Computed values

We ran r2SCAN + T-matrix and Boltzmann transport on Ti on Si's site in diamond cubic Si (Fd-3m) (neutral) (remark: this method missed its lab check; rough, as it's largely extrapolated to long waves) and found that its κ<sub>L</sub> at 300 K with 1 × 10²¹ defects/cm³ is 27.6 W m-1 K-1.
When the reaction [C2H5O]* + Ru(EtCp)2 → EtCp* + [C2H5O]Ru(EtCp) (Ru(EtCp)2 = bis(ethylcyclopentadienyl)ruthenium) at a full inhibitor layer of ethanol (bound by EtOH + OH* → C2H5O* + H2O; 4.1 per nm²) on a-TiO<sub>2</sub> with a surface OH coverage of 4.1 per nm² (1.46 nm² cell) is calculated with r2SCAN+rVV10 (remark: not checked against measurements; one patch of a glass that a learned potential made), the net reaction energy with reactants and products at infinite separation is 2.57 eV.
When C<sub>2</sub>H<sub>6</sub> on the N/Ti-terminated (100) surface of TiN is calculated with rev-vdW-DF2 (remark: this method missed its lab check on binding energies), the harmonic free energy of adsorption at 10 Pa and 200 °C is 0.74 eV, the harmonic free energy of adsorption at 10 Pa and 300 °C is 0.93 eV and the harmonic free energy of adsorption at 10 Pa and 400 °C is 1.12 eV.
We ran PBE0-D3(BJ) on gaseous AsMe2(OSiMe3) and found that its d_As-C (central atom-ligand bond) is 1.952 Å, its d_As-O (central atom-ligand bond) is 1.798 Å, its IAO atomic charge at the As center is 0.81 e and its QTAIM atomic charge q(As) at the central atom is 1.21 e.